formula & symmetry & functional & result \\
\hline
InNi$_6$Ta & P4/mmm, tetragonal & r2SCAN & hyperbolic bandwidth 0.00 eV; mean ε2 over 800–2500 nm (interband only, no Drude term) 51 \\
MgAgGa14 & P4/mmm & r2SCAN & ρλ along the worst axis 10.7 ×10⁻¹⁶ Ω m² \\
HfCoLa$_2$O$_6$ & P2$_1$/c, monoclinic & HSE06 & calculated VBM–CBM gap 4.50 eV \\
AgSbP$_2$S$_6$ & P$\bar{1}$, triclinic & r2SCAN+rVV10 shifted to the HSE06 gap & refractive index n (λ → ∞) 2.73; electronic part of the relative permittivity (ε$_{el}$) 7.47; refractive index n (λ = 589 nm) 3.00; long-wavelength Δn 0.288; refractive-index anisotropy at 589 nm 0.389; photon energy at which the direct absorption coefficient reaches 1 μm⁻¹ 2.45 eV \\
K3Ce2ZrS6 & C2/m & HSE06 & calculated direct band gap 0.69 eV \\
AuYRbTe$_3$ & Cmcm, orthorhombic & r2SCAN+rVV10 & mean Bader atomic volume of rubidium 28.4 Å3; mean Bader atomic volume of yttrium 15.8 Å3; mean Bader atomic volume of gold 26.2 Å3; mean Bader atomic volume of tellurium 42.5 Å3 \\
MnSeO4·H2O & C2/c & r2SCAN+U & per-atom electron population of the occupied Mn(3d) states 5.1; band center ε_3d − E$_{VBM}$ of occupied Mn states -2.17 eV; per-atom electron population of the occupied H(1s) states 0.4; band center ε_1s − E$_{VBM}$ of occupied H states -8.47 eV; per-atom electron population of the occupied Se(4p) states 1.4; band center ε_4p − E$_{VBM}$ of occupied Se states -6.80 eV \\
DyPaMoO6 & P42nm & r2SCAN & hole effective mass in the ab plane 14 m₀; m$_h$* (∥ c) 11 m₀ \\
CdBaPF & P4/nmm, tetragonal & r2SCAN shifted to the HSE06 gap & calculated onset energy in excess of the band gap E$_g$ 0.54 eV; photon energy at which the direct absorption coefficient reaches 10 μm⁻¹ 2.90 eV; direct contribution to the absorption coefficient at 589 nm 0.037 per μm; ideal solar cell efficiency for a 0.5 μm thick absorber with direct absorption only 10.7 % \\
Pd6Cu3In & P21/m & r2SCAN & mean Bader effective charge Q$_B$ of Pd -0.26 e; mean Bader effective charge Q$_B$ of Cu 0.25 e; mean Bader effective charge Q$_B$ of In 0.81 e \\
ScNaSi$_2$O$_6$ & C2/c, monoclinic & HSE06 & calculated direct band gap 7.24 eV; calculated E$_g$ (with SOC) 7.07 eV \\
NbKS$_2$ & P6$_3$/mmc, hexagonal & r2SCAN & B/G 1.57; longitudinal sound velocity 5.96 km/s; transverse elastic wave velocity v$_t$ 3.50 km/s; average sound velocity 3.88 km/s; Debye characteristic temperature 425 K; κ$_L$,min 0.97 W m-1 K-1 \\
MgO (magnesia) & R$\bar{3}$m, rhombohedral & r2SCAN & hole effective mass in the ab plane 6.5 m₀; m$_h$* (∥ c) 1.1 m₀ \\
MoTlNaCl$_6$ & P$\bar{3}$1c, trigonal & r2SCAN+U+rVV10 & modulus of the Mo atomic spin moment with SO coupling 1.45 μ_B \\
CrW$_3$Ta$_4$ & P4/mmm, tetragonal & r2SCAN & mean Bader atomic volume of tantalum 15.1 Å3; mean Bader atomic volume of tungsten 18.8 Å3; mean Bader atomic volume of chromium 13.8 Å3 \\
Sr4GeAs4 & P42/nmc & r2SCAN+rVV10 & E$_{hull}$ 30 meV atom⁻¹; cohesive energy (E$_{coh}$) 3.84 eV atom⁻¹; crystal density 4.59 g/cm3 \\
TiTe2 & R-3m & r2SCAN+rVV10 & plasma energy 2.51 eV; √⟨v_F²⟩ 4.14 ×10⁵ m/s; interconnect figure of merit ρλ 35.9 ×10⁻¹⁶ Ω m²; minimum plasma frequency 0.67 eV; largest intraband plasma frequency 3.04 eV; ρ × λ (best axis) 25.0 ×10⁻¹⁶ Ω m² \\
Nb$_2$TiGe & Cmcm, orthorhombic & r2SCAN & magnitude of C$_Q$(Ge) 23.3 MHz; highest pure quadrupole resonance frequency of germanium 3.64 MHz \\
Sc$_8$CP$_3$S$_3$ & R$\bar{3}$m, rhombohedral & r2SCAN & ε$_2$^inter(0.5 eV) 29; ε$_2$^inter(0.75 eV) 11; ε$_2$^inter(1 eV) 7.6; ε$_2$^inter(1.25 eV) 7.1; ε$_2$^inter(1.5 eV) 5.7; ε$_2$^inter(2 eV) 3.6 \\
Mg$_2$C$_3$ (dimagnesium tricarbide) & C2/m, monoclinic & GW (G0W0@r2SCAN) & calculated VBM–CBM gap 2.79 eV \\
Ca8PdAg2 & Cm & r2SCAN & plasma energy 2.72 eV; √⟨v_F²⟩ 3.68 ×10⁵ m/s; interconnect figure of merit ρλ 26.2 ×10⁻¹⁶ Ω m²; minimum plasma frequency 2.28 eV; largest intraband plasma frequency 3.00 eV; ρ × λ (best axis) 23.5 ×10⁻¹⁶ Ω m² \\
Al$_4$Cu$_2$Hf$_3$ & C2/m, monoclinic & r2SCAN & density of states at the Fermi level with spin-orbit coupling 0.41 per eV per atom; cohesive energy with SOC 4.89 eV atom⁻¹ \\
Ga$_3$Ni$_4$Mn & R$\bar{3}$m, rhombohedral & r2SCAN & K$_0$ 170 GPa \\
Pt$_4$Rh$_3$Ru & C2/m, monoclinic & r2SCAN & mean Bader effective charge Q$_B$ of Ru 0.33 e; mean Bader effective charge Q$_B$ of Rh 0.11 e; mean Bader effective charge Q$_B$ of Pt -0.16 e \\
TbAu3Al7 & R-3c & r2SCAN & per-atom electron population of the occupied Tb(5d) states 2.3; normalized first moment of the occupied Tb 5d projected density of states about E$_F$ -2.53 eV; per-atom electron population of the occupied Au(5d) states 9.5; normalized first moment of the occupied Au 5d projected density of states about E$_F$ -6.15 eV; per-atom electron population of the occupied Al(3p) states 2.3; normalized first moment of the occupied Al 3p projected density of states about E$_F$ -3.84 eV \\
Sc8Ge3Se4S & R-3m & r2SCAN & K$_0$ 84 GPa \\
SnGa$_2$Mg$_3$ & P4/mmm, tetragonal & r2SCAN & principal component of the electric field gradient at the gallium site -3.15 ×10²¹ V/m²; asymmetry parameter of the electric field gradient at Ga 0.00; magnitude of C$_Q$(Ga) 13.0 MHz; highest pure quadrupole resonance frequency of gallium 6.50 MHz; principal component of the electric field gradient at the tin site -8.21 ×10²¹ V/m²; asymmetry parameter of the electric field gradient at Sn 0.00 \\
BiSb9 & Cm & r2SCAN+rVV10 & calculated VBM–CBM gap 0.00 eV \\
ordered Sr$_{0.75}$Ca$_{0.25}$SnO$_3$ & Pm, monoclinic & r2SCAN & E$_{hull}$ 8 meV atom⁻¹; cohesive energy (E$_{coh}$) 5.21 eV atom⁻¹; crystal density 6.17 g/cm3; SOC-corrected formation energy -2.473 eV atom⁻¹ \\
TaV4Sb4 & I4/m & r2SCAN & magnitude of C$_Q$(V) 3.29 MHz; highest pure quadrupole resonance frequency of vanadium 0.653 MHz; principal component of the electric field gradient at the antimony site -14.9 ×10²¹ V/m²; asymmetry parameter of the electric field gradient at Sb 0.58; magnitude of C$_Q$(Sb) 196 MHz; highest pure quadrupole resonance frequency of antimony 55.5 MHz \\
ErBa$_2$Cl$_7$ & P2$_1$/c, monoclinic & r2SCAN+rVV10 & formation enthalpy -2.92 eV atom⁻¹ \\
Mo$_5$B$_2$As & I4/mcm, tetragonal & r2SCAN & Mo 4d PDOS at E$_F$ (states/eV/Mo atom) 0.92; B 2p PDOS at E$_F$ (states/eV/B atom) 0.092; As 4s PDOS at E$_F$ (states/eV/As atom) 0.027; As 4p PDOS at E$_F$ (states/eV/As atom) 0.086 \\